{"compound": "clean Ir(111)", "system": "surface Ir atom (bonded to 9 Ir, and to N of the adsorbate; 0.1 Å above the adsorbate-free surface's top heavy atom; one of 3 alike) beside the adsorbed product of the step NMe2* → NMe* + CH3* (earlier: NMe2 is adsorbed alone), surface coverage 0.98 nm⁻²", "method": "RPBE ΔSCF on r2SCAN+rVV10 geometries", "remark": "its lab check passed, but had no case like this; the product may have lower forms", "core-level Ir 4f7/2 binding energy (from the Fermi level, calibrated to one measured line) [eV]": 60.59, "core-level Ir 4f7/2 binding-energy shift (relative to the substrate's own line) [eV]": -0.22}
{"compound": "gaseous (1,3-cyclohexadiene)(methylcyclopentadienyl)iridium (Ir(MeCp)(chd))", "system": "Ir atom (bonded to 9 C), isolated gas-phase molecule", "method": "PBEsol ΔSCF on r2SCAN+rVV10 geometries", "remark": "its lab check passed, but lacked some of these elements; its calibration, in a metal, may not carry over; less sure for a transition metal in a compound", "core-level Ir 4f7/2 binding energy (from the vacuum level, calibrated to one measured line) [eV]": 66.57}